Simulation summary

MgCdHg2Se4 (space group I-42m), +3% biaxial strain in the (110) plane, other dimensions held; SG4 (remark: doubtful: the gap is so narrow that the bands may be crossed or inverted); calculated lowest direct band-gap energy E_dir: 0.032 eV